## Si(100)-(2×1), with one OH and one H on each dimer, and every OH on the same side of the row, reaction O-H* + SiH2Cl2 → O-SiH2Cl* + HCl (first ligand exchange), 1.18 nm² cell
transition-state theory on rev-vdW-DF2//r²SCAN+rVV10 results
remark: r2SCAN+rVV10 missed its lab check on barriers
log10 of the rate constant of crossing the barrier in s⁻¹ (from the adsorbed state, 300 °C): 8.0
log10 of the rate constant of crossing the barrier in s⁻¹ (from the adsorbed state, 400 °C): 8.5